Simulation summary

| Formula | Space group | Method | Remark | Energy of formation [eV/atom] |
|---|---|---|---|---|
| rhombohedral CrTi₄N₅ | R-3m, rhombohedral | PBEsol | - | -1.65 |
| ZrNbCGe | P-3m1 | HSE06 | doubtful: it includes the strain energy of another functional's geometry | -0.80 |
| monoclinic Y₂TeSe₂ | C2/m, monoclinic | PBEsol | - | -1.74 |
| monoclinic GaNi₆Fe₅ | C2/m, monoclinic | PET-OMat-S (machine-learned potential) | - | -0.11 |
| monoclinic Zr₂HfNaO₆ | Cm, monoclinic | SevenNet-0 (machine-learned potential) | - | -3.03 |
| monoclinic Ga₃AlSe₆ | Cm, monoclinic | PBEsol+D3(BJ) | doubtful: it includes the strain energy of another functional's geometry | -0.52 |
| SrYPt2P2 | P-3m1 | r²SCAN+SOC | doubtful: it includes the strain energy of another functional's geometry | -1.39 |
| orthorhombic Ni₉PtCo₂Fe₄ | Pmmm, orthorhombic | r²SCAN+rVV10 | - | -0.14 |
| Pb2SnSSe2 | Imm2 | PET-MAD-S 1.6 (machine-learned potential) | - | -0.59 |
| rhombohedral AlCr₃Zn₂Se₈ | R-3m, rhombohedral | HSE06 | - | -0.92 |
| trigonal Ta₃Si₅C₈ | P3m1, trigonal | PBEsol | - | 0.03 |
| Ba2SnPbOs2O12 | C2 | SevenNet-0 (machine-learned potential) | - | -1.62 |
| monoclinic AlIn₂As₂Sb | Cm, monoclinic | HSE06 | doubtful: it includes the strain energy of another functional's geometry | -0.36 |
| Au6Cu7 | R-3m | HSE06 | doubtful: it includes the strain energy of another functional's geometry | -0.01 |
| rhombohedral ZnRu₄V₃ | R-3m, rhombohedral | r2SCAN | - | -0.38 |
| rhombohedral AlIn₅As₆ | R3, rhombohedral | PET-OMAD-S (machine-learned potential) | - | -0.23 |